orthorhombic Al5PAs3Sb (#44) by MS-PBEl (remark: doubtful) → electron effective mass 0.37 m0